| Formula | Space group | Functional | Remark | Result | lab value |
|---|---|---|---|---|---|
| TaNi₄Pd | F-43m | DFT-r2SCAN | metallic, and in good metals electrons carry most of the heat | Pugh's ductility index (B/G) 2.05; longitudinal wave velocity 5.78 km s⁻¹; transverse elastic wave velocity vt 3.14 km s⁻¹; average acoustic velocity 3.51 km s⁻¹; Debye temperature 455 K; κL,min 1.3 W/m-K | - |
| Ni₈In | I4/mmm | DFT-r2SCAN | - | net magnetization 0.50 T; Fermi-level spin polarization -65 % | - |
| Cs₂I₃O₈(IO₃) | P6₃ | DFT-HSE06 | - | theoretical minimum direct band gap 4.25 eV; theoretical SOC-corrected band gap 4.14 eV; theoretical minimum direct band gap with spin-orbit coupling 4.18 eV | - |
| LiAlB₂O₅ | C2/c | DFT-r2SCAN | - | formation energy relative to the convex hull 18 meV per atom; E_coh per atom 6.30 eV/atom; ρ 2.23 g/cm³ | density 2.229 g/cm³ (X-ray density, powder XRD) |
| BaCu₃Ga | Imma | DFT-r2SCAN | - | ΔHf -0.14 eV/atom | - |
| Rh₂FeSi | Cmcm | DFT-r2SCAN | - | real part ε1 of the complex permittivity for 633 nm light 3.5; imaginary permittivity ε″ at 633 nm 22 | - |
| RbLa₂CoO₅ | P4/mbm | r2SCAN+U shifted to the HSE06 gap | - | no(589 nm) 2.17; refractive index at 589 nm for light polarized along c 2.30 | - |
| La2CoCu | P4/mmm | DFT-r2SCAN | - | ΔHf -0.03 eV/atom | - |